Simulation summary

Sc2AsSe [R-3m] was studied in r2SCAN, where its net magnetization equals 0.00 μB/atom.